LuCu2Si2 in I4/mmm
functional: DFT-r2SCAN
elastic constant (C11): 221 GPa
elastic constant (C12): 63.6 GPa
elastic constant (C13): 89.9 GPa
elastic constant (C33): 237 GPa
elastic constant (C44): 95.4 GPa
elastic constant (C66): 65.9 GPa

Co$_{3}$As in Cmcm
functional: DFT-HSE06
calculated band gap: 0.0 eV

Rb$_{3}$La$_{2}$PaS$_{6}$ in C2/m
functional: r2SCAN+rVV10
formation energy: -2.0 eV/atom

Li$_{3}$Ni$_{4}$Ge$_{4}$ in I$\bar{4}$3m
functional: DFT-r2SCAN
quadrupole coupling size (Ni): 12.5 MHz
highest NQR line (Ni): 6.27 MHz
field gradient Vzz (Ge): -19.1 ×10²¹ V/m²
field gradient's asymmetry (Ge): 0.00
quadrupole coupling size (Ge): 90.6 MHz
highest NQR line (Ge): 15.1 MHz

Y$_{2}$C$_{2}$Te in C2/c
functional: DFT-r2SCAN
wavelength (dip in reflectance): 510 nm
reflectance (dip in reflectance): 27 %

tetragonal Ruddlesden-Popper Sr$_{3}$Hf$_{2}$O$_{7}$
functional: DFT-r2SCAN
r2SCAN gap without the coupling: 4.28 eV

ScMgPd$_{14}$ in P4/mmm
functional: DFT-r2SCAN
reflectance (450 nm): 58 %
reflectance (550 nm): 62 %
reflectance (633 nm): 65 %
reflectance (650 nm): 65 %

SrCaMn(PO4)2 in P-1
functional: r2SCAN+U
elastic constant (C24): -1.9 GPa
elastic constant (C25): 3.7 GPa
elastic constant (C26): 5.6 GPa
elastic constant (C34): 11.6 GPa
elastic constant (C35): 10.8 GPa
elastic constant (C36): 4.7 GPa

Y$_{3}$PtCu$_{3}$ in Imm2
functional: DFT-r2SCAN
elastic constant (C11): 101 GPa
elastic constant (C12): 66.5 GPa
elastic constant (C13): 59.4 GPa
elastic constant (C22): 112 GPa
elastic constant (C23): 79.5 GPa
elastic constant (C33): 118 GPa

Au2PdAl in Fmmm
functional: DFT-r2SCAN
mean interband ε2 from 800 to 2500 nm: 33

Mn$_{4}$Cr$_{3}$Se$_{8}$ in R$\bar{3}$m
functional: DFT-r2SCAN
states at the Fermi level per eV per atom of its element (Mn 3d): 0.069
states at the Fermi level per eV per atom of its element (Cr 3d): 0.83
states at the Fermi level per eV per atom of its element (Se 4p): 0.16

Y$_{2}$Pd$_{4}$CuSb$_{3}$ in P$\bar{4}$m2
functional: DFT-r2SCAN
density: 8.36 g/cm³